compound  symmetry  system  method  remark  result
2H-aluminum nitride  -  nitrogen vacancy next to a zirconium-for-aluminum substitution, charge +1, spin 1/2, about Cs symmetry, nucleus: N with 4 Al at 1.88 to 1.89 Å, 3.7 Å from the atom with the most spin, mean of 2 alike  HSE06  -  isotropic ¹⁴N hfcc 8.83 MHz; ¹⁴N dipolar HFCC A_dip (A∥ = A_iso + 2A_dip) 1.44 MHz; ¹⁴N NQCC 0.21 MHz; quadrupole asymmetry parameter 0.42; net unpaired spin inside the atomic Voronoi polyhedron 0.030 electrons; atomic s spin population ρ_s (PAW sphere) 0.003 electrons
β-gallium oxide  #12  zirconium-for-gallium substitution next to a calcium-for-gallium substitution, charge 0, on the Ga site with 6 O at 1.94 to 2.07 Å, atom: O with 2 Ga at 1.85 to 2.01 Å, 1 Zr at 2.11 Å and 1 Ca at 2.35 Å, 2.1 Å from the defect  PBEsol ΔSCF on r²SCAN geometries  such values missed their lab check  O 1s XPS chemical shift vs. the equivalent site in the defect-free crystal -0.15 eV; ΔE_B(O 1s) relative to the perfect-crystal O site average -0.04 eV
H_i in a-In-Ga-Mg-O (In:Ga:Mg = 1:1:1)  -  154-atom sample no. 6, Fermi level at the conduction band minimum, against ½H2  HSE06 (relaxed in HSE06)  a learned potential made the glass; the activation energy is too high, to judge by measurements on In-Ga-Zn oxides  ΔE_f(min) + ΔE_m(long-range) for charge state +1 0.70 eV
clean Cu(100)  -  surface Cu atom (bonded to 8 Cu, and to N of the adsorbate; 0.2 Å above the adsorbate-free surface's top heavy atom; one of 2 alike) beside intact adsorbed SiMe2(NMe2)2, coverage 0.99 per nm²  PBEsol ΔSCF on r²SCAN+rVV10 geometries  its lab check passed, but had no case like this  Cu 2p3/2 binding energy (referenced to the Fermi level, calibrated to one measured line) 932.37 eV; Cu 2p3/2 CLS relative to the substrate component -0.44 eV
Er in place of Al at the 180° domain wall on (11-20) in wurtzite AlN  -  the armchair inversion boundary, charge 0, one defect per 107 Å² of wall, wall moving held flat  r²SCAN+rVV10  not checked against measurements  energy barrier for the domain wall to step through the defect in the easier direction 1.851 eV; harder-direction activation barrier for a domain-wall step across the defect 1.851 eV; maximum cumulative energy rise as the domain wall passes the defect, easier direction 2.159 eV; overall activation energy for the domain wall to cross the defect, harder direction 2.159 eV; activation energy for motion of an equal area of pristine domain wall 2.042 eV
clean GaP(110) slab  -  etch step *GaF + HF(g) → *GaF-F + H (on 1 P) (HF splitting its H-F bond; once the site has reacted with 1 HF), 1.25 nm² cell  ωB97M-V//r²SCAN+rVV10  not checked against measurements  activation energy E_a, referenced to the adsorbed state 1.60 eV; transition state energy with respect to the separated reactants 0.61 eV
TiO2 glass  -  reaction Ti-O + HCl → Ti-Cl + H-O of one molecule with one Ti-O bond, at one 2.08 Å bond picked for a low transition state and for a low product, with the attacked Ti bonded to 5 O, and the leaving O to 2 Ti at an angle of 143° to the bond  r²SCAN on r²SCAN+rVV10 geometries  the same calculation in r2SCAN+rVV10 missed its lab check on reaction energies; a learned potential made the glass; other bonds change too; the search is unsure in glasses with a metal; the molecule falls apart with no barrier; the attacked bond doesn't fully break  Δ_rE relative to the infinitely separated molecule and glass, negative if exoergic -0.19 eV
InGaZnO4 glass  -  reaction Zn-O + NH3 → Zn-NH2 + H-O of one molecule with one Zn-O bond, at one 1.97 Å bond picked as typical, with the attacked Zn bonded to 5 O, and the leaving O to 1 Zn and 3 In at angles of 92°, 115° and 139° to the bond  rev-vdW-DF2 on r²SCAN+rVV10 geometries  barely checked against measurements; a learned potential made the glass; other bonds change too; probably about 0.2 eV too low, to judge by coupled cluster on molecules; the search is unsure in glasses with a metal; includes the molecule's move from another atom, where it may react more easily; the attacked bond doesn't fully break  energy barrier relative to the most stable pre-reaction complex at the bond 1.84 eV
h-BN  P63/mmc  vacancy of B, at the measured lattice, charge 0, spin 1/2, about C2v symmetry, nucleus: B with 3 N at 1.41 to 1.45 Å, 1.41 Å from the atom with the most spin, mean of 2 alike  DD-PBE0 on HSE06 geometries  may be spin-contaminated  a_iso(¹¹B) -11.8 MHz; axial part b of the boron-11 hyperfine tensor (where A∥ = a + 2b) 6.53 MHz; ¹¹B quadrupolar coupling constant C_Q 3.48 MHz; net unpaired spin inside the atomic Voronoi polyhedron 0.005 electrons
α-Al2O3  R-3c  V on Al's site, neutral, 2 unpaired electrons, 1e20 defects/cm³, 300 K, relaxation-time approximation  PBEsol (partly with r²SCAN force constants) + T-matrix and Boltzmann transport  the same calculation in r2SCAN missed its lab check; leaves out scattering by the defect's spin or reorientation; sensitive to a small gap between the defect's levels  ν at 50% cumulative κ_L 4.5 THz; phonon mean-free-path threshold below which 50% of heat conduction occurs 50 nm
first transition state for H3PO4-assisted hydrolysis of the Si–Ge bond in Si(OH)3-GeH3 (SiGe cluster model) in aqueous solution  -  3 further explicit waters, etchant at 1 mol/L, associative path; at this point: Si-O forms  ωB97M-V/SMD//B3LYP-D4  -  Wiberg bond order between the central Si and the leaving Ge 0.90; IAO-derived charge of the silicon center 1.53 e; leaving Ge atom charge (IAO) 0.17 e; WBI(Si–O, forming) 0.24
ferroelectric o-phase (Pca21) Hf0.5Zr0.5O2 (001) layer between two grounded Ta-terminated TaN (111) contacts  -  8 cation planes thick, ordered alloy, rock-salt TaN strained to fit the film, abrupt single-domain model, polarization counted from cubic fluorite, with 1/2 O removed and 1/2 F added for each outermost cation at its top interface, polarized away from the top interface, planes counted from the interface that the polarization points away from  r²SCAN+rVV10  not checked against measurements  mean Bader charge per cation in cation plane 7 2.66 e; mean Bader charge per cation in cation plane 8 2.15 e
aluminum (111) (clean starting surface, added fluorine coverage 4.8 nm⁻²)  -  recoil ejection of F from the surface, kick along the outward normal to the F atom, which has 1 F-Al bond to the surface and is outermost, 0.83 nm² cell at 0 K  PBEsol on r²SCAN geometries  the same calculation in r2SCAN missed its lab check on differences between elements' cohesive energies  unrelaxed removal energy of neutral F (all atoms fixed) 7.27 eV
borosilicate glass (Si30B8O72 model, Si:B = 15:4)  -  reaction B-O + H2 → B-H + H-O of one molecule with one B-O bond, at one 1.36 Å bond picked as typical, with the attacked B bonded to 3 O, and the leaving O to 1 B and 1 Si at an angle of 125° to the bond  r²SCAN+rVV10  the glass is a bond-switching model; the attacked bond doesn't fully break  ZPE of the transition state minus that of the free gas and the empty glass 0.15 eV; ZPE-corrected minus uncorrected reaction energy (both measured from the free gas and the empty glass) 0.28 eV
orthorhombic MgZnO2 (Pmc2₁) doped with Ga at 3.12% of the Zn sites, i.e. 6.6×10²⁰ Ga per cm³  -  ordered alloy, periodic array of neutral dopants, at the undoped r2SCAN lattice, no spin-orbit coupling  r2SCAN  not checked against measurements  E_F − E_C (undoped host with the same number of electrons in jellium) 0.754 eV
(111)-oriented Ge with H surface termination  -  band of the wag of AsH2 bonded to Ge (one mode per cell) at the reacting site after the step AsH3(g) + H* → AsH2* + H2(g) (at a surface Ge atom), 1.2 nm² cell  r²SCAN+rVV10  not checked against measurements; the product may have lower forms  infrared intensity per cell for polarization perpendicular to the surface 2.2 km/mol